First-principles data

According to LAK + Landauer transport, W solute at the Σ9 (114)[1-10] STGB in fcc Rh (substituting for Rh, 3.26 solute atoms per nm²) (remark: the same calculation in r2SCAN missed its lab check on pure metals' clean boundaries; may not be converged) has a specific resistance added to the clean boundary's of 0.103 fΩ m², a specific resistance of 0.502 fΩ m², a mean electron reflection probability of 54.5 % and a Landauer conductance per area of 1.086 ×10¹⁵ S/m².
According to PBEsol + Landauer transport, fluorine at the Σ13 (431) symmetric tilt boundary about the [-111] axis in fcc copper (substituting for Cu, 3.07 solute atoms per nm²) (remark: the same calculation in r2SCAN missed its lab check on pure metals' clean boundaries; may not be converged) has a specific resistance added to the clean boundary's of 0.308 fΩ m², a specific resistance of 0.448 fΩ m², a mean electron reflection probability of 34.2 % and a Landauer conductance per area of 0.7619 ×10¹⁵ S/m².
At the PBEsol + Landauer transport level, the Σ3 (111) symmetric tilt grain boundary about the [1-10] axis in CsCl-type RuAl, with Ta substituting for Al (3.24 solute atoms per nm²) (remark: the same calculation in r2SCAN missed its lab check on pure metals' clean boundaries; the solute hardly binds there; the solute's site lies off the boundary plane; may not be converged) shows a specific resistance added to the clean boundary's of -0.17 fΩ m², a specific resistance of 1.33 fΩ m², a mean electron reflection probability of 64.8 % and a Landauer conductance per area of 0.4884 ×10¹⁵ S/m².
At the PBEsol + Landauer transport level, the Mo-decorated (11-21)[1-100] symmetric tilt grain boundary in hcp Ru (substituting for Ru, 1.19 solute atoms per nm²) (remark: the same calculation in r2SCAN missed its lab check on pure metals' clean boundaries; may not be converged) shows a specific resistance added to the clean boundary's of 0.029 fΩ m², a specific resistance of 0.427 fΩ m², a mean electron reflection probability of 40.0 % and a Landauer conductance per area of 0.9363 ×10¹⁵ S/m².
According to LAK + Landauer transport, Ag impurity at the bcc Mo Σ5 (310)[001] symmetric tilt GB (substituting for Mo, 6.37 solute atoms per nm²) (remark: the same calculation in r2SCAN missed its lab check on pure metals' clean boundaries; may not be converged) has a specific resistance added to the clean boundary's of 0.882 fΩ m², a specific resistance of 1.59 fΩ m², a mean electron reflection probability of 65.2 % and a Landauer conductance per area of 0.4116 ×10¹⁵ S/m².
At the PBEsol + SOC + Landauer transport level, Cu in the Σ = 5 (310) symmetric tilt boundary of fcc Ir, tilt axis [001] (substituting for Ir, 1.07 solute atoms per nm²) (remark: the same calculation in r2SCAN missed its lab check on pure metals' clean boundaries; may not be converged) shows a specific resistance added to the clean boundary's of -0.017 fΩ m², a specific resistance of 0.809 fΩ m², a mean electron reflection probability of 61.2 % and a Landauer conductance per area of 0.7568 ×10¹⁵ S/m².
At the PBEsol + Landauer transport level, Ru substituting for Al at the Σ11 (113)[1-10] symmetric tilt grain boundary in L12 Al3Sc (0.9 solute atoms per nm²) (remark: the same calculation in r2SCAN missed its lab check on pure metals' clean boundaries; the solute hardly binds there; the solute's site lies off the boundary plane; may not be converged) shows a specific resistance added to the clean boundary's of 0 fΩ m², a specific resistance of 1.71 fΩ m², a mean electron reflection probability of 49.6 % and a Landauer conductance per area of 0.2896 ×10¹⁵ S/m².
At the PBEsol + SOC + Landauer transport level, S at the Σ3 (112)[1-10] symmetric tilt grain boundary (coherent twin) in bcc W (substituting for W, 2.71 solute atoms per nm²) (remark: the same calculation in r2SCAN missed its lab check on pure metals' clean boundaries; may not be converged) shows a specific resistance added to the clean boundary's of 0.28 fΩ m², a specific resistance of 1.47 fΩ m², a mean electron reflection probability of 53.5 % and a Landauer conductance per area of 0.3635 ×10¹⁵ S/m².
According to LAK + Landauer transport, the Σ3 (111) symmetric tilt grain boundary about the [1-10] axis in CsCl-type NiAl, with Mo substituting for Al (3.52 solute atoms per nm²) (remark: the same calculation in r2SCAN missed its lab check on pure metals' clean boundaries; may not be converged) has a specific resistance added to the clean boundary's of 0.422 fΩ m², a specific resistance of 1.14 fΩ m², a mean electron reflection probability of 55.1 % and a Landauer conductance per area of 0.4838 ×10¹⁵ S/m².
According to r2SCAN + Landauer transport, Al substituting for Si at the (131) twin boundary in C54 TiSi2 (2.74 solute atoms per nm², with a the shortest axis and c the longest) (remark: this method missed its lab check on pure metals' clean boundaries; may not be converged) has a specific resistance added to the clean boundary's of -0.37 fΩ m², a specific resistance of 1.57 fΩ m², a mean electron reflection probability of 49.5 % and a Landauer conductance per area of 0.3152 ×10¹⁵ S/m².
At the LDA + Landauer transport level, Mn-for-Si substitution at the (011) twin boundary of MnP-structure NiSi (1.51 solute atoms per nm²) (remark: the same calculation in r2SCAN missed its lab check on pure metals' clean boundaries; the solute hardly binds there; the solute's site lies off the boundary plane; what a magnetic solute adds depends strongly on the functional; may not be converged) shows a specific resistance added to the clean boundary's of 0.38 fΩ m², a specific resistance of 2.14 fΩ m², a mean electron reflection probability of 55.0 % and a Landauer conductance per area of 0.2571 ×10¹⁵ S/m².
At the PBEsol + Landauer transport level, P substituting for Co at the Σ9 (221)[1-10] symmetric tilt grain boundary of fluorite CoSi2 (2.36 solute atoms per nm²) (remark: the same calculation in r2SCAN missed its lab check on pure metals' clean boundaries; the solute hardly binds there; the solute's site lies off the boundary plane; may not be converged) shows a specific resistance added to the clean boundary's of 0.060 fΩ m², a specific resistance of 1.96 fΩ m², a mean electron reflection probability of 61.6 % and a Landauer conductance per area of 0.3148 ×10¹⁵ S/m².
According to LAK + Landauer transport, Co substituting for Al at the Σ5 (310)[001] symmetric tilt grain boundary in θ-CuAl2 (1.1 solute atoms per nm²) (remark: the same calculation in r2SCAN missed its lab check on pure metals' clean boundaries; may include another fault beside the boundary; may not be converged) has a specific resistance added to the clean boundary's of 0.132 fΩ m², a specific resistance of 0.656 fΩ m², a mean electron reflection probability of 37.4 % and a Landauer conductance per area of 0.5697 ×10¹⁵ S/m².
According to r2SCAN + Landauer transport, the Cu impurity in the coherent twin boundary (Σ3 [1-10](111) symmetric tilt) of FCC Al (substituting for Al, 7.24 solute atoms per nm²) (remark: this method missed its lab check on pure metals' clean boundaries; the solute hardly binds there; the solute's site lies off the boundary plane; may not be converged) has a specific resistance added to the clean boundary's of 0.095 fΩ m², a specific resistance of 0.231 fΩ m², a mean electron reflection probability of 24.3 % and a Landauer conductance per area of 1.056 ×10¹⁵ S/m².